{"formula": "oxidative addition of the H₃Si–F bond to SiHI", "xc": "OrbMol (a learned potential, on PBE0 structures)", "complex binding energy [kJ/mol]": 23.51, "ΔE‡_ins [kJ/mol]": 28.47}
{"formula": "F diffusion via the O–Si⁴⁺–O path in amorphous SiO₂ (q = -1, model E, site 31, ∠Si–O–Si = 120°, 120°)", "xc": "r2SCAN (VASP, on a learned potential's structure)", "E_f (relative to the atom in c-Si and the same-charge host) [eV]": -3.89, "energy change ΔE of the diffusion jump [eV]": -0.259}
{"formula": "oxygen on the (111) face of rhodium subjected to +3% strain", "xc": "PET-MAD (a learned potential)", "adsorption energy E_ads of O at 1/4 monolayer [eV]": -3.18, "E_ads(O) from 1/4 to 1/2 ML [eV]": -2.60, "differential E_ad of O (θ from 1/2 to 1 ML) [eV]": -1.74, "perpendicular O–substrate stretch at θ = 1/4 ML [cm-1]": 478}
{"formula": "C hopping along O-Si⁴⁺-O at a Si(001)/SiO2 interface, model A (around 19: Si-O-Si 144° and 155°)", "xc": "r2SCAN (CP2K, on a learned potential's structure)", "formation energy with respect to the atom in crystalline silicon [eV]": 4.04, "energy change ΔE of the diffusion jump [eV]": 0.209}
{"formula": "O hopping along Si²⁺-NH(for O)-Si⁴⁺ at a Si(001)/SiO2 interface, model B (across 22: Si-O-Si 151°)", "xc": "PET-MAD (a learned potential)", "formation energy with respect to the atom in crystalline silicon [eV]": 2.61, "migration energy [eV]": 1.23}
{"formula": "Σ5(310) boundary in Mo with co-segregated C (interstitial positions 1 and 2) and S (small-volume substitutional position)", "xc": "PET-MAD (a learned potential)", "segregation energy per defect [eV]": -1.26, "excess free volume [Å]": 1.62}
{"formula": "a Σ9(114) grain boundary in Cu with S for its roomy atom, in a 2-fold cell", "xc": "PET-MAD (a learned potential)", "segregation energy per defect [eV]": 0.0734, "grain boundary energy [J/m2]": 0.707, "excess free volume [Å]": 0.439}
{"formula": "oxygen adsorbed on Ir(111)", "xc": "RPA (VASP)", "adsorption energy E_ads of O at 1/4 monolayer [eV]": -1.58, "E_ads(O) from 1/4 to 1/2 ML [eV]": -1.31, "differential E_ad of O (θ from 1/2 to 1 ML) [eV]": -0.353}
{"formula": "Al substituting for Ge in plane 4 (site 3, 3 Ge and 1 Si neighbors) at the a-Ti₀.₅₀(Si,Ge)0.50/Si₀.₅Ge₀.₅ interface, sample 3", "xc": "r2SCAN (VASP, relaxed)", "segregation energy relative to the bulk [eV]": -0.0996, "electron barrier height shift [eV]": 0.562, "dopant-induced volume change ΔV [Å^3]": -4.57}
{"formula": "Se for Si in plane 2 (site 2, with 4 Si as neighbours) at a contact of amorphous Ni0.50Si0.50 on Si, sample 4", "xc": "r2SCAN (our DFT code, on VASP's structure)", "segregation energy relative to the bulk [eV]": -1.48, "electron barrier height shift [eV]": -0.553}
{"formula": "As-doped a-Ti₀.₅₀Si₀.₅₀/Si contact (sample 6, dopant on Si site 10 in the film, coordination 4 Ti + 4 Si)", "xc": "r2SCAN (VASP, relaxed)", "segregation energy relative to the bulk [eV]": -0.463, "electron barrier height shift [eV]": 0.00509, "dopant-induced volume change ΔV [Å^3]": 1.98}
{"formula": "a Σ5(310) grain boundary in Cu with C in hole 1 and C in hole 3", "xc": "PET-MAD (a learned potential)", "segregation energy per defect [eV]": -0.283, "grain boundary energy [J/m2]": 0.496, "excess free volume [Å]": 0.687}
{"formula": "P_Si at the a-Ti₀.₅₀Si₀.₅₀/Si contact (plane 5, site 3, 4 Si neighbours, wide sample 3)", "xc": "r²SCAN", "dopant-induced volume change ΔV [Å^3]": -2.88, "energy change remaining after removal of the dopant [eV]": -0.00025, "absolute residual volume change after dopant removal [Å^3]": 0.36}
{"formula": "Mo Σ13(320) grain boundary with substitutional S at the tight site in a 2-fold supercell", "xc": "PET-MAD (a learned potential)", "segregation energy per defect [eV]": -1.74, "excess free volume [Å]": 0.321}
{"formula": "Al/Os/Pd(111) surface (one Al layer) with adsorbed oxygen", "xc": "RPA (GPAW)", "adsorption energy E_ads of O at 1/4 monolayer [eV]": -4.66, "E_ads(O) from 1/4 to 1/2 ML [eV]": -4.68}
{"formula": "O adsorbed on monolayer Al on Cu(111)", "xc": "the mean of r2SCAN and BEEF-vdW", "remark": "a layer is far from its own lattice", "adsorption energy E_ads of O at 1/4 monolayer [eV]": -4.01, "E_ads(O) from 1/4 to 1/2 ML [eV]": -3.80, "differential E_ad of O (θ from 1/2 to 1 ML) [eV]": -3.69, "work-function change Δφ at 1/4 monolayer [eV]": 0.33, "perpendicular O–substrate stretch at θ = 1/4 ML [cm-1]": 491, "energy change ΔE for reversing the order of the top two layers beneath an oxygen adlayer [eV atom⁻¹]": 1.6}
{"formula": "O/Re(1 ML)/Os(0001) (ε = +2%)", "xc": "r2SCAN (our DFT code, free layers: 2, k points: 12, layers: 4)", "adsorption energy E_ads of O at 1/4 monolayer [eV]": -3.87, "E_ads(O) from 1/4 to 1/2 ML [eV]": -3.72, "differential E_ad of O (θ from 1/2 to 1 ML) [eV]": -3.43, "perpendicular O–substrate stretch at θ = 1/4 ML [cm-1]": 526}
{"formula": "sample 3 of the junction between amorphous Mo₀.₃₃Si₀.₆₇ and the underlying Si with one Al atom in an interstice of the film (site 2, coordination shell of 1 Mo and 5 Si)", "xc": "PET-MAD (a learned potential, unrelaxed)", "segregation energy relative to the bulk [eV]": 0.102}
{"formula": "O* on +3%-strained Pt_ML/Ag/Pt(111)", "xc": "the mean of r2SCAN and BEEF-vdW", "adsorption energy E_ads of O at 1/4 monolayer [eV]": -1.46, "E_ads(O) from 1/4 to 1/2 ML [eV]": -0.657, "differential E_ad of O (θ from 1/2 to 1 ML) [eV]": 0.695, "work-function change Δφ at 1/4 monolayer [eV]": -0.16, "perpendicular O–substrate stretch at θ = 1/4 ML [cm-1]": 411, "energy change ΔE for reversing the order of the top two layers beneath an oxygen adlayer [eV atom⁻¹]": 0.41}
{"formula": "oxygen on the (0001) face of beryllium subjected to +3.6% strain", "xc": "r2SCAN (VASP)", "adsorption energy E_ads of O at 1/4 monolayer [eV]": -4.15, "E_ads(O) from 1/4 to 1/2 ML [eV]": -4.46, "differential E_ad of O (θ from 1/2 to 1 ML) [eV]": -3.77, "work-function change Δφ at 1/4 monolayer [eV]": 0.28, "perpendicular O–substrate stretch at θ = 1/4 ML [cm-1]": 435}
{"formula": "boron impurity in an open-volume site of an amorphous Ti₀.₅₀(Si,Ge)0.50 contact film on Si₀.₅Ge₀.₅ (site 1, empty coordination shell, wide-cell sample 8)", "xc": "r²SCAN", "dopant-induced volume change ΔV [Å^3]": 6.76, "energy change remaining after removal of the dopant [eV]": 0.00098, "absolute residual volume change after dopant removal [Å^3]": 0.090}
{"formula": "In for Si in plane 2 (site 3, with 4 Si as neighbours) at a contact of amorphous Ti0.50Si0.50 on Si, sample 21", "xc": "r2SCAN (VASP, relaxed, spin orbit: False)", "segregation energy relative to the bulk [eV]": -0.572, "electron barrier height shift [eV]": 0.289, "dopant-induced volume change ΔV [Å^3]": 6.27}
{"formula": "Al_Si at the a-Ti₀.₅₀Si₀.₅₀/Si contact (plane 2, site 1, 4 Si neighbours, sample 6)", "xc": "r2SCAN (VASP, unrelaxed)", "segregation energy relative to the bulk [eV]": -0.953, "electron barrier height shift [eV]": 0.279}
{"formula": "elimination of C₂F₄ from H(H₃C)₂Si-CF₂CF₃", "xc": "ωB97M-V (PySCF)", "activation barrier [eV]": 2.349, "reaction energy ΔE [eV]": 0.262}
{"formula": "the insertion of Al(OH) into H3Ge-NHSiH3", "xc": "OrbMol (a learned potential, on PBE0 structures)", "complex binding energy [kJ/mol]": 24.87, "ΔE‡_ins [kJ/mol]": 48.61, "reaction energy ΔE [kJ/mol]": -175.37}
{"formula": "substitutional boron impurity at the amorphous-Ti₀.₅₀Si₀.₅₀-on-Si contact (sample 15, atomic plane 2, Si site 4, first shell of 1 Ti and 4 Si)", "xc": "PET-MAD (a learned potential, unrelaxed)", "segregation energy relative to the bulk [eV]": -0.124}
{"formula": "a (10-12) grain boundary in Ru with O in hole 1 and S for its roomy atom", "xc": "PET-MAD (a learned potential)", "segregation energy per defect [eV]": -0.964, "grain boundary energy [J/m2]": -1.06, "excess free volume [Å]": 1.48}
{"formula": "(101̄2) grain boundary in Ru with interstitial S at site 2 and substitutional S at the tight site", "xc": "PET-MAD (a learned potential)", "segregation energy per defect [eV]": -0.874, "excess free volume [Å]": 1.61}
{"formula": "(101̄1) grain boundary in Ru with C at interstitial sites 1 and 2", "xc": "r2SCAN (our DFT code, relaxing)", "segregation energy per defect [eV]": -0.431, "excess free volume [Å]": 0.989, "specific grain boundary resistance [fΩ m²]": 1.465}
{"formula": "antimony dopant occupying germanium site 3 in atomic layer 1, adjacent to 1 Ti and 3 Si atoms, at the interface of amorphous Ti₀.₅₀(Si,Ge)0.50 on Si₀.₅Ge₀.₅ (sample 21)", "xc": "r2SCAN (VASP, relaxed, spin orbit: False)", "segregation energy relative to the bulk [eV]": -0.918, "electron barrier height shift [eV]": 0.0743, "dopant-induced volume change ΔV [Å^3]": 15.8}
{"formula": "selenium dopant occupying germanium site 3 in atomic plane 1, surrounded by 1 Ti, 2 Ge and 1 Si atoms, in sample 2 of the interface between Si₀.₅Ge₀.₅ and amorphous Ti₀.₃₃(Si,Ge)0.67", "xc": "a tunnelling model on r2SCAN (our DFT code, unrelaxed)", "log10(ρc [Ω·cm²])": -9.38}
{"formula": "Σ3(112) GB in W with Si segregated to the small-volume substitutional site", "xc": "PET-MAD (a learned potential)", "segregation energy per defect [eV]": -0.671, "grain boundary energy [J/m2]": -0.142, "excess free volume [Å]": 1.11}